C on Si's site near the interface of nitrided SiO2 on 4H-SiC(11-20), 0.9 Å into the 4H-SiC from interface 2, at a site bonded to 1 C + 2 N + 1 O by r2SCAN meta-GGA (remark: one site in one model; one charge is only metastable; the same calculation in HSE06 missed its lab check) -> transition level above valence band of 4H-SiC (+1/0) -0.24 eV, transition level above valence band of 4H-SiC (0/-1) 3.01 eV, transition level above valence band of 4H-SiC (-1/-2) 3.44 eV